{"compound": "F on O's site in amorphous In-Ga-Zn oxide (In:Ga:Zn = 4:1:1)", "system": "at an O site originally bonded to Zn at 1.96 Å, In at 2.09 Å, In at 2.14 Å, In at 2.20 Å", "method": "HSE06 (relaxed in HSE06)", "remark": "a learned potential made the glass; not checked against measurements; one site in one model", "Fermi level, counted upwards from the conduction band minimum, at which the ion takes two electrons and parts into a neutral O vacancy and a distant ion (charge +1) [eV]": 0.81}
{"compound": "Cl_O defect in a-In-Ga-Zn-O with a cation ratio of In:Ga:Zn = 2:3:1", "system": "mean value over the sites", "method": "HSE06 hybrid DFT", "remark": "a learned potential made the glass; not checked against measurements; the sites that gave a value needn't be typical", "Fermi level, counted upwards from the conduction band minimum, at which the ion takes two electrons and parts into a neutral O vacancy and a distant ion (charge +1) [eV]": 0.23}
{"compound": "F-for-O substitution in amorphous In-Ga oxide with 3 In to every 1 Ga", "system": "O site, d(O–In) = 2.13, 2.21, 2.31, 2.64 Å in the pristine structure", "method": "HSE06 (relaxed in HSE06)", "remark": "a learned potential made the glass; not checked against measurements; one site in one model", "Fermi level, counted upwards from the conduction band minimum, at which the ion takes two electrons and parts into a neutral O vacancy and a distant ion (charge +1) [eV]": 1.41}
{"compound": "F on O's site in amorphous In-Zn oxide (In:Zn = 2:1)", "system": "at an O site originally bonded to In at 2.09 Å, In at 2.09 Å, In at 2.12 Å", "method": "r2SCAN meta-GGA", "remark": "a learned potential made the glass; not checked against measurements; one site in one model", "Fermi level, counted upwards from the conduction band minimum, at which the ion takes two electrons and parts into a neutral O vacancy and a distant ion (charge +1) [eV]": 1.12}
{"compound": "F-for-O substitution in amorphous In-Zn oxide with 5 In to every 1 Zn", "system": "mean value over the sites", "method": "DD-PBE0", "remark": "a learned potential made the glass; not checked against measurements; the sites that gave a value needn't be typical; some of the neutral vacancies are shallow in r2SCAN, and may ionise in a larger cell", "Fermi level, counted upwards from the conduction band minimum, at which the ion takes two electrons and parts into a neutral O vacancy and a distant ion (charge +1) [eV]": 0.85}
{"compound": "Cl-for-O substitution in amorphous Ga-Zn oxide with 2 Ga to every 1 Zn", "system": "on a threefold-coordinated O site with Ga neighbors at 1.87, 1.90 and 1.94 Å in the pristine host", "method": "HSE06 (relaxed in HSE06)", "remark": "a learned potential made the glass; not checked against measurements; one site in one model", "Fermi level, counted upwards from the conduction band minimum, at which the ion takes two electrons and parts into a neutral O vacancy and a distant ion (charge +1) [eV]": -0.17}
{"compound": "F on O's site in amorphous In-Zn oxide (In:Zn = 1:2)", "system": "at an O site originally bonded to Zn at 1.95 Å, In at 2.15 Å, In at 2.23 Å, Zn at 2.46 Å, In at 2.48 Å", "method": "r2SCAN meta-GGA", "remark": "a learned potential made the glass; not checked against measurements; one site in one model", "Fermi level, counted upwards from the conduction band minimum, at which the ion takes two electrons and parts into a neutral O vacancy and a distant ion (charge +1) [eV]": 1.41}
{"compound": "F_O defect in a-In-Ga-Zn-O with a cation ratio of In:Ga:Zn = 1:3:2", "system": "at an O site with original bond lengths of 1.86, 1.87 and 2.19 Å (Ga–O) and 2.30 Å (In–O)", "method": "HSE06 hybrid DFT", "remark": "a learned potential made the glass; not checked against measurements; one site in one model", "Fermi level, counted upwards from the conduction band minimum, at which the ion takes two electrons and parts into a neutral O vacancy and a distant ion (charge +1) [eV]": 0.11}
{"compound": "Cl_O in low-density a-InGaZnO4 (4.75 g/cm³)", "system": "O site, original bond lengths Ga–O 1.88 Å, Zn–O 2.01 Å, In–O 2.26 and 2.45 Å", "method": "r2SCAN meta-GGA", "remark": "a learned potential made the glass; not checked against measurements; one site in one model", "Fermi level, counted upwards from the conduction band minimum, at which the ion takes two electrons and parts into a neutral O vacancy and a distant ion (charge +1) [eV]": 0.03}
{"compound": "Cl-for-O substitution in amorphous Ga-Zn oxide with 5 Ga to every 1 Zn", "system": "on a threefold-coordinated O site with Ga neighbors at 1.83, 1.84 and 1.92 Å in the pristine host", "method": "DD-PBE0", "remark": "a learned potential made the glass; not checked against measurements; one site in one model", "Fermi level, counted upwards from the conduction band minimum, at which the ion takes two electrons and parts into a neutral O vacancy and a distant ion (charge +1) [eV]": -1.17}